Computed values

Task: estimate the RPBE on r²SCAN+rVV10 geometries result for a ferroelectric o-phase (Pca21) Hf0.5Zr0.5O2 (001) layer between two grounded Mo (110) contacts (8 cation planes thick, ordered alloy, bcc Mo strained to fit the film, single domain, polarization counted from cubic fluorite, with Sn in place of all the outermost cations at its top interface, polarized toward the top interface) (remark: the same calculation in HSE06 missed its lab check; an interface reacted).
Answer: φBn at the interface where P points from the electrode into the film 1.43 eV, electron barrier height for polarization directed toward the interface 1.58 eV, hole Schottky barrier height with polarization pointing away from the interface 2.74 eV and hole barrier Φh at the interface with positive bound polarization charge 2.60 eV

Q: What does DFT (r2SCAN) give for substitutional vanadium on the gallium site in alpha-gallium oxide in R-3c, No. 167?
A: The QTAIM charge of the V atom with the defect in the +2 charge state is 2.37 e, the QTAIM charge of the V atom with the defect in the +1 charge state is 2.20 e and the QTAIM charge of the V atom with the defect in the 0 charge state is 1.94 e.

Task: estimate the rev-vdW-DF2 result for the reaction Ni(tmeda)Cl2(g) + 1/2 CH3OH(g) → Ni(s) + tmeda(g) + 1/2 CO(g) + 2 HCl(g) (tmeda: tetramethylethylenediamine) (remark: this method missed its lab check, putting depositions too far uphill).
Answer: electronic reaction energy ΔEr 1.44 eV, ΔG_rxn (200 °C, each gas at 1 bar) -0.37 eV, ΔG_rxn (300 °C, each gas at 1 bar) -0.68 eV and ΔG_rxn (400 °C, each gas at 1 bar) -0.99 eV

Task: estimate the HSE06-D3(BJ)//r²SCAN+rVV10 with a CCSD(T) cluster correction result for the etch step (*Si)2SiCl2 + H(g) → (*Si)SiHCl2 + *Si• (H• breaking the Si-Si back bond; once the site has reacted with 1 Cl2) on Si(111) capped by a monolayer of Cl, one on each topmost Si (1.15 nm² cell) (remark: not checked against measurements; an adsorbed atom starts beneath the surface; includes the strain of a crowded layer).
Answer: adsorption energy before reaction (negative if bound) -0.02 eV

Q: What does DFT (r2SCAN) give for an O atom (bonded to 1 In and 2 Ga; 2.92 Å from the defect) at an O vacancy holding one H (charge +1; as H on metal; the missing O was bonded to 1 In, 1 Ga and 1 Zn; nearest metals Ga at 1.9 Å, In at 2.2 Å, Zn at 2.2 Å, Ga at 3.4 Å and Ga at 3.6 Å) in a-In–Ga–Zn–O with cation ratio In:Ga:Zn = 1:4:1 (remark: not checked against measurements; a learned potential made the glass; without the cell's charged background, about 0.2 eV higher per unit of positive charge; with the core hole its sign may differ)?
A: The initial-state contribution to the O 1s binding energy shift from the average over O atoms in the defect-free film is 0.55 eV and the initial-state contribution to the O 1s binding energy shift, referenced to the same atom with no defect present is 0.36 eV.

Task: estimate the LAK ΔSCF on r²SCAN geometries result for a Ga atom (with a share of the trapped electrons; neighbours O at 1.90, 1.94 and 1.96 Å; nearest metal In at 2.65 Å; 4.07 Å from the defect) at interstitial H (charge -1; as a hydroxyl; nearest metals Ga at 2.3 Å, Ga at 2.4 Å, In at 2.7 Å, In at 2.8 Å and In at 3.0 Å) in a-In–Ga–Zn–O with cation ratio In:Ga:Zn = 2:3:1 (remark: not checked against measurements; a learned potential made the glass; metals trap two of the electrons, and in HSE06 such forms are almost never as stable as charge +1; includes a lasting rearrangement of the glass; without the cell's charged background, about 0.2 eV higher per unit of positive charge).
Answer: XPS chemical shift ΔEb of the Ga 2p level relative to its mean in the defect-free film -0.38 eV

Task: estimate the transition-state theory on HSE06-D3(BJ)//r²SCAN+rVV10 result for the reaction InCH3(g) + H* → InH(CH3)* (insertion in a surface bond) at a surface N atom on H-covered (000-1) surface of GaN (H on three top atoms in four, 1.05 nm² cell) (remark: not checked against measurements).
Answer: log10 of the number of barrier crossings per second per free site from the gas at 1 Torr, 700 °C 0.9, log10 of the number of barrier crossings per second per free site from the gas at 1 Torr, 900 °C 1.2, log10 of the number of barrier crossings per second per free site from the gas at 1 Torr, 1100 °C 1.5, base-10 logarithm of the rate constant (s⁻¹) at 700 °C, with the adsorbed state as the initial state 5.1, base-10 logarithm of the rate constant (s⁻¹) at 900 °C, with the adsorbed state as the initial state 6.5 and base-10 logarithm of the rate constant (s⁻¹) at 1100 °C, with the adsorbed state as the initial state 7.5

Task: estimate the optB86b-vdW on r²SCAN geometries result for bismuth diffusion via vacancies in Pd2Si (palladium silicide) in P-62m, No. 189 (on Pd's site, paired with a vacancy of Pd) (remark: not checked against measurements; the host rearranges differently round the pair and the lone vacancy).
Answer: Eb(solute–vacancy), with Eb > 0 for attraction 0.51 eV

Q: What does PBEsol on HSE06 geometries give for the fluorine–aluminum complex (F_{O}–Al_{Ti}) in rutile titanium dioxide in P42/mnm, No. 136 (charge -1, spin 1/2, about C1 symmetry, nucleus: Ti with 6 O at 1.92 to 2.00 Å, 3.57 Å from the atom with the most spin, mean of 2 alike) (remark: hardly checked against measurements for such a metal; the orbital term is left out, and may be large)?
A: The ⁴⁷Ti anisotropic hyperfine coupling b (A∥ = a + 2b) is -0.35 MHz.

Q: What does rev-vdW-DF2 on r²SCAN+rVV10 geometries give for the reaction Si-C + CH3OH → Si-OCH3 + H-C of one molecule with one Si-C bond in SiBCN glass (H atomic fraction 8%, model stoichiometry Si28B24N54C8H10) (at the bond with the lowest transition state found) (remark: barely checked against measurements; the glass is a bond-switching model; this glass's gap and easiest reactions may be those of defects; probably about 0.2 eV too low, to judge by coupled cluster on molecules; the molecule may have easier ways to react; the attacked bond doesn't fully break)?
A: The barrier to reaction from the molecule's energetically most favourable state beside the bond is 0.67 eV.

Task: estimate the HISS result for Pd on Cd's site in zinc-blende CdTe in F-43m (net spin 2 μB at charge 0 and 1 μB at charge -1) (remark: this method missed its lab check).
Answer: ε(0/−) − Ev 0.75 eV and Ec − ε(0/−) 1.10 eV

Q: What does r²SCAN on r²SCAN+rVV10 geometries give for a surface Cu atom (bonded to H and O, and to Si of the adsorbate; 0.6 Å below the adsorbate-free surface's top heavy atom; one of 2 alike) beside reacted Si2H6 (split into SiH3 (on Cu and O) and SiH3 (on Cu)) on bare Cu2O(111) (coverage 0.81 per nm²) (remark: another termination may be more stable; the surface is metastable, as it has a lower form; includes a rearrangement of the slab; other products may be lower)?
A: The Q_Bader of Cu (ground state) is 0.35 e, the Bader charge of Cu with the core hole (hole charge included) is 0.91 e and the max–min spread in initial-state Cu 2p3/2 chemical shifts among like atoms is 0.06 eV.

Q: What does HSE06 ΔSCF give for a Ga atom (bonded to 5 O at 1.87 to 2.07 Å; bonded to the added O; 2.9 Å into the amorphous InGaZnO4 from the interface) at interstitial O (charge -2; 4.4 Å into the amorphous InGaZnO4 from the interface) in a stack of amorphous SiO2 film on amorphous InGaZnO4 (remark: atoms' shifts narrowly missed their lab check; one small model of the interface; atoms move off their sites)?
A: The change in the same atom's Ga 2p binding energy on introducing the defect is -0.94 eV.

Q: What does r²SCAN+rVV10 give for (Ca, Ti)-codoped w-Al0.67Sc0.33N with Ca on 8.33% and Ti on 8.33% of cation sites (stress-free, one quasi-random Al24Sc16Ti4Ca4N48 cell, uniform polarization reversal through the layered hexagonal structure)?
A: The volume per cation at the transition state is 23.28 Å^3, the axial ratio c/a of the saddle-point configuration is 1.275 and the calculated VBM–CBM gap (at the transition state) is 1.22 eV.

Q: What does r²SCAN+rVV10 give for the band of the antisymmetric Si-O stretch of O bonded to two Si (one mode per cell) at the reacting site before the step O-SiMe3* + SiH2Cl2 → O-SiH2Cl* + SiMe3Cl (earlier: SiMe3(NMe2) binds at O-H and loses NMe2 as HNMe2) on alpha-cristobalite SiO2 (101) surface carrying 4.9 × 10¹⁴ single silanols/cm² (1.6 nm² cell)?
A: The mean bond distance of the stretching bonds is 1.626 angstrom and the bond-parallel Cartesian force constant k∥ between the two bonded atoms is 25.6 eV/Å².

Task: estimate the ωB97M-V//r²SCAN+rVV10 result for the ligand transfer F* + SOCl2 → Cl* + SOFCl, which hands Cl to a top La atom (originally bonded to 9 F) on LaF3 (0001) (1.33 nm² cell) (remark: not checked against measurements).
Answer: adsorption energy before reaction (negative if bound) -0.80 eV, overall reaction energy, separated reactants to separated products -0.38 eV, reaction energy from the separated reactants to the adsorbed products, before desorption -0.93 eV and energy change on desorption of the gaseous product 0.56 eV

Task: estimate the DFT (r2SCAN) result for the oxygen–germanium complex (O_{i}–Ge_{Y}) in cubic yttrium oxide (in its lowest form at each charge) (remark: the supercell may bias an open shell's anisotropy; not checked against measurements).
Answer: lowest diagonal component of the elastic dipole tensor in its principal axes, for charge state +2 and a Fermi level at the valence band edge (positive if it swells the crystal) -5.7 eV, P2 (principal elastic dipole components ordered P1 ≤ P2 ≤ P3, positive = expansive), q = +2, EF = E_VBM -4.9 eV and highest principal component of the elastic dipole tensor, P_max (charge state +2, Fermi level at the valence band maximum, positive for expansion of the host) 1.6 eV

Q: What does TASK give for an O vacancy with added 2 H near the interface of Hf0.5Zr0.5O2/SiO2 on Si(001) (0.1 Å into the amorphous Hf0.5Zr0.5O2 from interface 2, the first interface of SiO2 with Hf0.5Zr0.5O2) (remark: one site in one model; a metastable level in HSE06; includes a wider rearrangement of the stack; its depth differs with its charge; the same calculation in HSE06 missed its lab check)?
A: The E(+2/+1) − EV, with EV of Si is 0.95 eV.

Q: What does ωB97M-V//ωB97X-D3(BJ) give for the BCl3···CH3C(O)OH precursor complex on the gas-phase protolysis pathway to BCl2OC(CH3)(O) + HCl (singlet) (remark: not checked against measurements)?
A: The relative enthalpy at 298 K (vs. separated reactants) is -58.8 kJ mol⁻¹.

Q: What does DFT (r2SCAN) give for the magnesium–chlorine complex (Mg_{Si}–Cl_{C}) in 4H-silicon carbide (4H polytype, charge +1, Cs symmetry, local vibrational mode: the only one, mostly of atoms other than the defect's Mg) (remark: the structure may be metastable in r2SCAN; may lie within the host's longitudinal optical band)?
A: The harmonic wavenumber ν̃ is 969 cm-1.

Q: What does HISS give for V_O + F near the interface of amorphous Al2O3 on beta-Ga2O3(-201) (5.0 Å into the amorphous Al2O3 from interface 1) (remark: one site in one model; not checked against measurements)?
A: The detachment energy of fluorine as a free atom, with the charge state staying at +1 is 7.24 eV and the binding energy (positive if bound) relative to a free F atom (Fermi level at the CBM of β-Ga2O3) is 6.70 eV.

Task: estimate the DFT (r2SCAN) result for an O atom (of a hydroxyl; neighbours Ga at 1.96 Å (which has 4 O), In at 2.17 Å (6 O); H at 0.973 Å; 0.97 Å from the defect) at interstitial H (charge -1; as a hydroxyl; nearest metals Ga at 2.5 Å, In at 2.6 Å, Zn at 2.6 Å, Zn at 3.0 Å and In at 3.1 Å) in a-In–Ga–Zn–O with cation ratio In:Ga:Zn = 3:2:1 (remark: not checked against measurements; a learned potential made the glass; it may ionize in a larger cell; metals trap two of the electrons, and in HSE06 such forms are almost never as stable as charge +1; includes a lasting rearrangement of the glass; without the cell's charged background, about 0.2 eV higher per unit of positive charge; with the core hole its sign may differ).
Answer: initial-state contribution to the O 1s binding energy shift from the average over O atoms in the defect-free film 1.26 eV and initial-state contribution to the O 1s binding energy shift, referenced to the same atom with no defect present 1.32 eV

Q: What does HSE06 on r²SCAN geometries give for an O atom (bonded to 3 Ga; 3.11 Å from the defect) at an O vacancy (charge 0; the missing O was bonded to 3 Ga; nearest metals Ga at 1.5 Å, Ga at 1.5 Å, Ga at 2.4 Å, Ga at 3.0 Å and Ga at 3.0 Å) in amorphous In-Ga oxide (In:Ga = 1:2) (remark: such values missed their lab check; a learned potential made the glass)?
A: The C_Q (e²qQ/h) of ¹⁷O is 6.76 MHz.

Q: What does RPBE//rev-vdW-DF2 give for CH3CH(CH3)OH* → CH3CH(CH3)O* + H* on Ru(0001) at a DMBD precoverage of 1.3 nm⁻² (1.59 nm² cell, dmbd: 2,3-dimethylbutadiene) (remark: the clean surface's cell may differ in width)?
A: The transition-state destabilization relative to the clean surface, both energies referenced to the gas (positive = less stable) is -0.03 eV.